CuH/Cu(111)
functional: rev-vdW-DF2
d_min(Cu_ads-Cu_surf): 2.35 Å
nearest surface Cu distance from adsorbate H: 1.81 Å
internal Cu-H bond length of the adsorbate: 1.81 Å